r2SCAN+D3 gives hexagonal bismuth tellurochloride (BiTeCl) (P63mc, #186) a theoretical density of 6.21 g/cm³ and a decomposition energy (negative if stable) of -29 meV per atom.
r2SCAN+rVV10 predicts that tetragonal MgMn3Te4 (I-42m, #121) has a theoretical density of 4.87 g/cm³, a decomposition energy (negative if stable) of 52 meV per atom and an atomization energy per atom of 3.41 eV per atom.
r2SCAN+rVV10 gives monoclinic CoMnP8 (C2, #5) a theoretical density of 4.12 g/cm³, a decomposition energy (negative if stable) of 55 meV per atom and an atomization energy per atom of 4.03 eV per atom.
r²SCAN gives cubic cesium hexafluoroaurate (CsAuF6) (F-43m, #216) a theoretical density of 3.90 g/cm³, a decomposition energy (negative if stable) of 31 meV per atom and an atomization energy per atom of 2.86 eV per atom.
As measured, CaO2 (I4/mmm) has a density of 3.23 g/cm³. GGA-PBE gives cubic calcium peroxide (CaO2) (Pa-3, #205) (spin-restricted) a theoretical density of 2.94 g/cm³ and an atomization energy per atom of 4.65 eV per atom.
r²SCAN gives NaMnN2 (I-42d) a theoretical density of 3.45 g/cm³, an atomization energy per atom of 3.77 eV per atom and a DOS at EF of 0.27 per eV per atom.
When ICl3 (P-1) is measured, the density is 3.12 g/cm³ (triclinic). r2SCAN+D4 predicts that triclinic iodine trichloride (ICl3) (P-1, #2) has a theoretical density of 3.17 g/cm³ and a decomposition energy (negative if stable) of -76 meV per atom.
In the lab, TaSe2 (P63/mmc) shows a density of 8.66 g/cm³ (2H). rev-vdW-DF2 predicts that 2Ha-tantalum diselenide has a theoretical density of 8.61 g/cm³ and a DOS at EF of 0.86 per eV per atom.
GGA-PBE predicts that cubic GaLi2Rh (F-43m, #216) has a theoretical density of 5.75 g/cm³, a decomposition energy (negative if stable) of -102 meV per atom, an atomization energy per atom of 3.37 eV per atom and a DOS at EF of 0.34 per eV per atom.
rev-vdW-DF2 predicts that TlAuTe (Pmma) has a theoretical density of 9.52 g/cm³, a decomposition energy (negative if stable) of 1 meV per atom and a DOS at EF of 0.08 per eV per atom.
r2SCAN+U predicts that Mn2O3(OH) (Pmc21) has a theoretical density of 4.45 g/cm³ and a decomposition energy (negative if stable) of 6 meV per atom.
r2SCAN+rVV10 predicts that AgCuBr4 (P-1) has a theoretical density of 5.27 g/cm³, a decomposition energy (negative if stable) of 28 meV per atom and an atomization energy per atom of 2.54 eV per atom.
GGA-PBE predicts that orthorhombic BBeTi (Pnma, #62) has a theoretical density of 3.87 g/cm³, a decomposition energy (negative if stable) of 115 meV per atom, an atomization energy per atom of 5.61 eV per atom and a DOS at EF of 0.64 per eV per atom.
r²SCAN predicts that tetragonal BiLaPd2Sb (P4/nmm, #129) has a theoretical density of 9.47 g/cm³, a decomposition energy (negative if stable) of 20 meV per atom, an atomization energy per atom of 4.25 eV per atom and a DOS at EF of 0.49 per eV per atom.
r2SCAN+rVV10 gives monoclinic AlF6Li2Na (Pc, #7) a theoretical density of 3.08 g/cm³, a decomposition energy (negative if stable) of 21 meV per atom and an atomization energy per atom of 4.81 eV per atom.
In experiments on CsO8S2Sc (trigonal, anhydrous alum type, P321), the density is 3.065 g/cm³ (293 K, pycnometry). r²SCAN predicts that trigonal CsO8S2Sc (P-3, #147) has a theoretical density of 3.12 g/cm³, a decomposition energy (negative if stable) of -37 meV per atom and an atomization energy per atom of 5.00 eV per atom.